When Zr8Au (I4/mmm, No. 139) is calculated with r2SCAN+SOC, the volume is 22.3 Å³ per atom. When the (10-11) surface of Sr3Bi2 (R-3c) (10.4 Å film) is calculated with r2SCAN+SOC (remark: doubtful: it includes the strain energy of another functional's geometry), the surface energy is 0.51 J/m². We ran r2SCAN meta-GGA on Nb7B6S (P-1, No. 2) (pair in the close arrangement) and found that its density of states within about 0.4 eV of the Fermi level is 0.357 states/eV per atom. When a substitutional nitrogen impurity at the oxygen site (NO) in MgH4O2At2 (C2/m, No. 12) (site fraction 1/8) is calculated with r2SCAN meta-GGA, the net spin moment of the cell is 0.998 μB and the largest spin moment on one atom is 0.586 μB. We ran HISS+SOC on Ag2CdGeSe2Te2 (Fmm2) and found that its calculated smallest direct gap is 0.622 eV. We ran rMS-RPBEl on a substitutional platinum impurity at the iron site (PtFe) in ScFe4P2 (P4_2/mnm, No. 136) (site fraction 1/16) (remark: doubtful: it includes the strain energy of another functional's geometry) and found that its substitution energy is -0.34 eV. We ran HSE06 hybrid DFT on the (001) surface of Sr3Ca4 (I4/mmm) (15.1 Å film) and found that its calculated band gap is 0.00 eV. We ran DFT (PBEsol) on a substitutional nickel impurity at the iron site (NiFe) in Sr2FeGa3 (P6_3/mmc, No. 194) (site fraction 1/6) (remark: not the ground state) and found that its density of states within about 0.4 eV of the Fermi level is 0.672 states/eV per atom, its spin polarisation near the Fermi level is -29.93 %, its net spin moment of the cell is 9.352 μB and its largest spin moment on one atom is 2.210 μB. When TiIr2 (Cmmm, No. 65) is calculated with r2SCAN meta-GGA, the density of states within about 0.2 eV of the Fermi level is 0.564 states/eV per atom. When a neutral molybdenum-on-selenium antisite (MoSe) (next to 2 Mo and 1 W) in a sheet of WMo2Se6 (supercell size: 27 atoms, reference: pure elements) is calculated with DFT (PBEsol), the defect formation energy is 5.40 eV. When a film, in (001) orientation, of CoNi2 (~12 Å slab cut parallel to the {111} planes of the cubic parent structure) is calculated with DFT (PBEsol), the density of states within about 0.2 eV of the Fermi level is 1.197 states/eV per atom, the spin polarisation near the Fermi level is -72.00 % and the largest spin moment on one atom is 1.831 μB. We ran PET-OMat-S (machine-learned potential) on a neutral sulfur-on-selenium antisite (S_Se) in MoVS3Se (Pmm2, No. 25) (supercell size: 24 atoms, reference: pure elements) (remark: doubtful: it includes the strain energy of another functional's geometry) and found that its defect formation energy is -0.36 eV. When a (1 0 1)-oriented NbMo4 surface (I4/m, No. 87) (8.6 Å thick) is calculated with HSE06 hybrid DFT, the density of states within about 0.2 eV of the Fermi level is 0.581 states/eV per atom. We ran DFT (PBEsol) on a film, in (001) orientation, of NdTeCl (thickness ~8 Å, S replacing the outermost Te atoms) and found that its electron affinity is 5.25 eV. When Sn substituting for Al in A15 Mo3Al (Pm-3n) (1 in 8) is calculated with HSE06 hybrid DFT, the density of states within about 0.4 eV of the Fermi level is 0.392 states/eV per atom. When a substitutional boron impurity at the carbon site (BC) in monoclinic barium carbonate (P2_1/m, No. 11) (site fraction 1/8) is calculated with GW (G₀W₀@HSE06), the calculated gap between filled and empty levels is 4.066 eV.